SnIn2Pd8 (C2/m) | r2SCAN | unscreened free-carrier plasma energy ħω_p: 5.83 eV | minimum unscreened plasma energy over polarizations: 5.41 eV | −ε1/ε2 at 633 nm: 0.43 | solar absorptivity of the opaque material: 35 % | daylight transmission at 10 nm thickness: 31 % | hyperbolic bandwidth: 0.00 eV